Calculated properties

tetragonal CrPt2Ga (P4/mmm, #123)
functional: r2SCAN meta-GGA
N(E) within ~0.4 eV of E_F: 0.310 states/eV per atom
polycrystalline shear modulus in the Voigt-Reuss-Hill approximation: 84.29 GPa
polycrystalline Young's modulus (Hill): 220.9 GPa
maximum atom-resolved spin moment: 3.603 μB
Voigt-Reuss-Hill Poisson ratio ν_VRH: 0.310
longitudinal sound speed in the polycrystalline material: 4.615 km/s

orthorhombic BaPbHf2O6 (Pmm2, #25)
functional: DFT-LDA
electron effective mass m*: 0.95 m_e

BaBe2ZnB2O6F2 (P-3), at 2 GPa
functional: HSE06+BSE
E_b (lowest direct exciton): 1.258 eV
refractive index at 589 nm including excitonic effects: 1.765

tetragonal nickel thioindate (I-4, #82)
functional: r2SCAN meta-GGA
N(E) within ~0.2 eV of E_F: 0.264 states/eV per atom
spin polarisation near the Fermi level: -99.93 %
maximum atom-resolved spin moment: 1.298 μB

ScAuTe2 (R-3m)
functional: SCAN+rVV10
remark: doubtful: it includes the strain energy of another functional's geometry
formation energy per atom: -0.61 eV atom⁻¹

hexagonal Mo4CrAlN2 (P-6m2, #187)
functional: r²SCAN-L
N(E) within ~0.2 eV of E_F: 0.961 states/eV per atom

trigonal Sc2MnIr3 (P-3m1, #164)
functional: r2SCAN meta-GGA
formation energy per atom: -0.89 eV atom⁻¹

MgCd4Zn3S8 (P3m1), +1.6% uniaxial strain along [0001], other dimensions held
functional: r2SCAN meta-GGA
mean nearest-neighbor separation: 2.432 Å
distance from magnesium to the closest atom in its first coordination shell: 2.449 Å
maximum distance from Mg to its first-shell neighbors: 2.467 Å

W2Mo3N5 (P-6m2)
functional: TM
computed bandgap: 0.00 eV

tetragonal Al7NSb6 (I-4m2, #119)
functional: MACE-MPA-0 (machine-learned potential)
volume: 26.1 Å3/atom

Lu4CuIn3 (P4/mmm), +2.4% biaxial strain in the (001) plane, other dimensions held
functional: r2SCAN meta-GGA
remark: doubtful
N(E) within ~0.2 eV of E_F: 0.604 states/eV per atom
energy difference ΔE with respect to the unstrained lattice: 10.06 meV/atom

trigonal ordered ZrS0.5Te1.5 (P-3m1, #164)
functional: SOGGA
N(E) within ~0.4 eV of E_F: 0.309 states/eV per atom

Ba2AsH (P4/nmm)
functional: r²SCANh
computed E_g^dir: 1.459 eV

trigonal W3Se2Te4 (P3m1, #156)
functional: rev-vdW-DF2
electron effective mass m*: 0.45 m_e

rhombohedral PtCo3Ni (R3m, #160)
functional: DFT-LDA
magnetic moment: 1.17 μB per atom

trigonal VSn4S10 (P-3m1, #164), constrained to the VSn4Se10 lattice
functional: rVV10
N(E) within ~0.4 eV of E_F: 0.249 states/eV per atom
spin polarisation near the Fermi level: 74.34 %
maximum atom-resolved spin moment: 1.467 μB